Computed values

| Crystal | Space group | Case | Functional | Remark | Result |
|---|---|---|---|---|---|
| β-Si3N4 | P63/m | P on Si's site next to P on Si's site, in its lowest form at each charge | HSE | not checked against measurements | lowest principal value of the elastic dipole (positive if it expands the crystal) (charge 0) -12.2 eV; middle principal value of the elastic dipole (positive if it expands the crystal) (charge 0) -0.9 eV; highest principal value of the elastic dipole (positive if it expands the crystal) (charge 0) 4.8 eV |
| HfZrO4 | Pc | W on Hf's site next to a vacancy of Zr, an ordered alloy, in its lowest form at each charge | DD-r²SCAN | not checked against measurements | lowest principal value of the elastic dipole (positive if it expands the crystal) (charge -2, Fermi level at the valence band top) 3.3 eV; middle principal value of the elastic dipole (positive if it expands the crystal) (charge -2, Fermi level at the valence band top) 8.0 eV; highest principal value of the elastic dipole (positive if it expands the crystal) (charge -2, Fermi level at the valence band top) 11.3 eV |
| zinc-blende GaP | F-43m, No. 216 | substitutional Ge impurity at the P site (Ge_P), charge-state-specific ground-state geometry | DD-r²SCAN | not checked against measurements | lowest principal value of the elastic dipole (positive if it expands the crystal) (charge 0) -0.5 eV; middle principal value of the elastic dipole (positive if it expands the crystal) (charge 0) 5.5 eV; highest principal value of the elastic dipole (positive if it expands the crystal) (charge 0) 5.5 eV |
| wurtzite GaN | - | H interstitial (Hᵢ), charge-state-specific ground-state geometry | DD-r²SCAN | not checked against measurements | lowest principal value of the elastic dipole (positive if it expands the crystal) (charge -1, Fermi level at the valence band top) 2.9 eV; middle principal value of the elastic dipole (positive if it expands the crystal) (charge -1, Fermi level at the valence band top) 2.9 eV; highest principal value of the elastic dipole (positive if it expands the crystal) (charge -1, Fermi level at the valence band top) 9.5 eV |
| monoclinic HfO₂ | P2₁/c, No. 14 | Mg-Cu pair (Mg_Hf–Cuᵢ), charge-state-specific ground-state geometry | HSE | not checked against measurements | lowest principal value of the elastic dipole (positive if it expands the crystal) (charge +1, Fermi level at the valence band top) 1.0 eV; middle principal value of the elastic dipole (positive if it expands the crystal) (charge +1, Fermi level at the valence band top) 4.0 eV; highest principal value of the elastic dipole (positive if it expands the crystal) (charge +1, Fermi level at the valence band top) 9.3 eV |
| monoclinic InGaZnO₄ | P2/m, No. 10 | Hf-vacancy pair (Hf_In–Vac_Zn), ordered cations, ground-state configuration in each charge state | r²SCAN | not checked against measurements | lowest principal value of the elastic dipole (positive if it expands the crystal) (charge -1, Fermi level at the valence band top) -7.4 eV; middle principal value of the elastic dipole (positive if it expands the crystal) (charge -1, Fermi level at the valence band top) -1.9 eV; highest principal value of the elastic dipole (positive if it expands the crystal) (charge -1, Fermi level at the valence band top) 0.9 eV |
| α-Al2O3 | R-3c | F on O's site next to Mg on Al's site, in its lowest form at each charge | HSEsol | the pair may not be bound; not checked against measurements | lowest principal value of the elastic dipole (positive if it expands the crystal) (charge -2, Fermi level at the valence band top) 3.9 eV; middle principal value of the elastic dipole (positive if it expands the crystal) (charge -2, Fermi level at the valence band top) 24.0 eV; highest principal value of the elastic dipole (positive if it expands the crystal) (charge -2, Fermi level at the valence band top) 27.2 eV |
| zinc-blende SiC | - | Ge interstitial (Geᵢ), in the lowest-lying minimum on its diffusion path | DD-r²SCAN | a rival form or path lies close; not checked against measurements | lowest principal value of the elastic dipole (positive if it expands the crystal) (charge 0) 18.3 eV; middle principal value of the elastic dipole (positive if it expands the crystal) (charge 0) 36.7 eV; highest principal value of the elastic dipole (positive if it expands the crystal) (charge 0) 50.2 eV |